Simulation summary

VCrH (Cm, No. 8), (001) in-plane biaxial strain of +4.5%, no out-of-plane cell relaxation; PBE; mean nearest-neighbour distance 1.828 Å; shortest center-to-vertex distance in the Cr coordination polyhedron 1.799 Å; longest Cr bond length in the first coordination shell 1.799 Å
ZrHg3 (Pm-3m), on the lattice of ZrIr3; PBE; mean nearest-neighbour distance 2.811 Å; mean distance d_avg of the 12 nearest atoms from the Hg site 2.811 Å
Sn4GeSe10 (P-3m1, No. 164), uniaxial ε_[1-100] = +2.4%, ε_⊥ = 0; PBE+D3(BJ); mean nearest-neighbour distance 2.703 Å; shortest center-to-vertex distance in the Se coordination polyhedron 2.630 Å; longest Se bond length in the first coordination shell 2.747 Å
HfTi2TaO8 (Imm2, No. 44), lattice fixed to that of HfTi2VO8; r2SCAN; mean nearest-neighbour distance 1.959 Å; mean distance d_avg of the 6 nearest atoms from the Ta site 1.971 Å
GeSi7 (R3m, No. 160), lattice fixed to that of SnSi7; PBEsol; mean nearest-neighbour distance 2.406 Å; mean distance d_avg of the 4 nearest atoms from the Ge site 2.431 Å
HgZnTe2 (R3m, No. 160), (11-20) in-plane biaxial strain of +2%, no out-of-plane cell relaxation; PBEsol; mean nearest-neighbour distance 2.731 Å; shortest center-to-vertex distance in the Hg coordination polyhedron 2.814 Å; longest Hg bond length in the first coordination shell 2.845 Å
TaNb3C4 (Imm2, No. 44), lattice fixed to that of TaNb3N4; r2SCAN; mean nearest-neighbour distance 2.226 Å; mean distance d_avg of the 6 nearest atoms from the C site 2.230 Å
YSc4BN6 (P3m1, No. 156), lattice fixed to that of YGa4BN6; PBEsol; mean nearest-neighbour distance 1.876 Å; mean distance d_avg of the 4 nearest atoms from the Sc site 1.969 Å